Calculated properties

α-Al2O3 (R-3c), F on O's site next to Y on Al's site, charge -1, atom: F with 1 Al at 1.72 Å and 1 Y at 2.14 Å, part of the defect by PBEsol ΔSCF on r2SCAN geometries (remark: such values missed their lab check, which had only other elements) -> F 1s core-level binding energy shift relative to substitutional F on the O site in charge state +1 -3.47 eV